Simulation summary

- Cs2RbAlCl6 in Fm-3m: HSE06 calculated largest gap near E_F 5.990 eV, calculated energy gap between occupied and unoccupied states 5.990 eV
- CrIr (101) surface in P4/mmm, 10.7 Å thick film: r2SCAN net spin moment 1.4 μ_B/atom
- ordered In0.125Al0.875P in Cm, substitutional As impurity at the P site (site 4 of 8), sublattice concentration 1/24: r2SCAN calculated largest gap near E_F 1.317 eV, calculated energy gap between occupied and unoccupied states 1.317 eV
- scrutinyite (PbO2), substitutional Li impurity at the Pb site, sublattice concentration 1/8: r2SCAN+rVV10 calculated energy gap between occupied and unoccupied states 0.000 eV
- NbTi3O8 in Pmm2, N substituting for O (site 2 of 6), 1 in 16: HSE12s near-Fermi-level density of states (DOS, window half-width ≈ 0.4 eV) 0.111 states/eV per atom
- Hf3RhCo2Al3 in P31m, neutral Al vacancy, 27 atoms per supercell: HISS near-Fermi-level density of states (DOS, window half-width ≈ 0.4 eV) 0.345 states/eV per atom
- ZrPd7As2 in Fmmm: LDA near-Fermi-level density of states (DOS, window half-width ≈ 0.4 eV) 0.434 states/eV per atom
- Y5Rh2Pt in Fmmm: r2SCAN+SOC near-Fermi-level density of states (DOS, window half-width ≈ 0.4 eV) 0.767 states/eV per atom
- Ta2Ru3Si2 in R3m, substitutional Ni impurity at the Ru site (site 1 of 3), sublattice concentration 1/12: DD-RSH-CAM (remark: doubtful: a hybrid seldom loses a moment, so this one has probably kept a false state from its start) calculated largest gap near E_F 0.503 eV, calculated energy gap between occupied and unoccupied states 0.000 eV, total spin magnetic moment of the cell 0.001 μB, maximum atom-resolved spin moment 0.053 μB
- La3RhPt2Sn3 (10-10) surface in P-62m, 19.7 Å thick film: r2SCAN near-Fermi-level density of states (DOS, window half-width ≈ 0.2 eV) 0.383 states/eV per atom
- Hf3MoC3N in Amm2: MS-PBEl calculated band gap E_g 0.0 eV
- Ni3Sn2 (10-11) surface in R-3m, 8.8 Å thick film: PBEsol E_surf 1.3 J m⁻²
- PtAu15 in P-6m2, neutral Au vacancy (site 5 of 5), 32-atom cell: r2SCAN mean outward NN displacement Δr around the defect -0.042 Å, largest displacement of a host atom 0.183 Å
- Ca3PdGa3Ge2 in P31m, substitutional Sn impurity at the Ge site, sublattice concentration 1/6: LDA (remark: doubtful: it includes the strain energy of another functional's geometry) substitution energy E_sub 0.3 eV
- UCuO4 (001) surface in P21/c, 11.4 Å thick film: MACE-MPA-0 (machine-learned potential) E_surf 0.7 J m⁻²
- NbMoSSe3 in Pmm2, substitutional As impurity at the S site, sublattice concentration 1/4: GFN1-xTB (tight binding) near-Fermi-level density of states (DOS, window half-width ≈ 0.4 eV) 0.704 states/eV per atom
- VMo6 (0001) surface in R-3m, 6.3 Å thick film: SCAN+rVV10 (remark: doubtful: it includes the strain energy of another functional's geometry) E_surf 3.5 J m⁻²
- KRb2Ag3O6 in P2/m: r2SCAN bulk modulus 52 GPa
- La3GeS2 in P-3m1, substitutional Si impurity at the Ge site, sublattice concentration 1/4: r2SCAN lattice constant a 4.298 Å, cell parameter along the c axis 10.35 Å, doped-site bond distance d_avg, averaged over the 6 nearest neighbours 3.011 Å, change in cell volume per atom -0.089 %
- Ruddlesden-Popper Ba2SnO4, substitutional C impurity at the O site (next to 1 Sn), sublattice concentration 1/20: HSE06 substitution energy E_sub 7.8 eV
- HfS in I41md: BEEF-vdW (remark: doubtful: it includes the strain energy of another functional's geometry) formation enthalpy -1.5 eV atom⁻¹
- Cu2HfP2 in P-3m1, substitutional Sc impurity at the Hf site, sublattice concentration 1/6: r2SCAN+D3(BJ) substitution energy E_sub -0.7 eV
- ordered SrNa2Se1.5S0.5 in Cm: HSE06 (remark: doubtful: it includes the strain energy of another functional's geometry) ΔE_mix vs. P-3m1 SrNa2S2 and P-3m1 SrNa2Se2 4.352 meV/atom
- HfMoSb in I4/mmm: OFR2 near-Fermi-level density of states (DOS, window half-width ≈ 0.4 eV) 0.332 states/eV per atom